baddeleyite-type hafnium dioxide, C_{O}–W_{Hf} complex, charge +1, spin 1/2, on the O site with 4 Hf at a mean 2.20 Å, about C1 symmetry, nucleus: O with 3 Hf at 2.03 to 2.14 Å, 2.9 Å from the atom with the most spin by DD-PBE0 on HSE06 geometries (remark: this charge is never the stable one) → isotropic ¹⁷O hyperfine coupling a -6.89 MHz, axial ¹⁷O hyperfine coupling b (A∥ = a + 2b) -3.54 MHz, quadrupole coupling eQVzz/h of ¹⁷O -0.60 MHz, net spin on the atom (in its Voronoi cell) 0.024 electrons
monoclinic zirconium oxide (space group P2_1/c, #14), Y_{Zr}–Y_{Zr} complex, charge -1, spin 1/2, about C1 symmetry, nucleus: O with 2 Zr at 2.00 to 2.14 Å and 1 Y at 2.18 Å, 2.87 Å from the atom with the most spin by hybrid DFT (HSE06) (remark: this charge is never the stable one) → isotropic ¹⁷O hyperfine coupling a -6.93 MHz, axial ¹⁷O hyperfine coupling b (A∥ = a + 2b) -5.78 MHz, quadrupole coupling eQVzz/h of ¹⁷O -1.10 MHz, field-gradient asymmetry η 0.28, net spin on the atom (in its Voronoi cell) 0.032 electrons, net s spin on the atom (in its PAW sphere) 0.001 electrons